Computed values

r²SCAN+SOC predicts that holes in orthorhombic CaCl2 [Pnnm] has a Seebeck coefficient at 900 K (doping 1e+18 per cm³) of 875 μV/K, a Seebeck coefficient at 900 K (doping 1e+19 per cm³) of 676 μV/K, a Seebeck coefficient at 900 K (doping 1e+20 per cm³) of 478 μV/K and a Seebeck coefficient at 900 K (doping 1e+21 per cm³) of 281 μV/K. r²SCAN+SOC predicts that electrons in Mg$_{3}$Sn(CO$_{3}$)$_{4}$ [R32, #155] has a Seebeck coefficient at 300 K (doping 1e+18 per cm³) of -617 μV/K, a Seebeck coefficient at 300 K (doping 1e+19 per cm³) of -419 μV/K, a Seebeck coefficient at 300 K (doping 1e+20 per cm³) of -228 μV/K and a Seebeck coefficient at 300 K (doping 1e+21 per cm³) of -81 μV/K. HSE06+SOC predicts that holes in Y$_{2}$Ti$_{4}$O$_{11}$ [C2/c, #15] (remark: The holes are so heavy that they may hop rather than move in bands, which the calculation assumes) has a Seebeck coefficient at 600 K (doping 1e+18 per cm³) of 803 μV/K, a Seebeck coefficient at 600 K (doping 1e+19 per cm³) of 605 μV/K, a Seebeck coefficient at 600 K (doping 1e+20 per cm³) of 407 μV/K and a Seebeck coefficient at 600 K (doping 1e+21 per cm³) of 212 μV/K. r²SCAN+SOC predicts that BaCa$_{2}$As$_{2}$ [P$\bar{3}$m1, #164] has a undoped Seebeck coefficient with scattering by density of states (900 K) of -973 μV/K.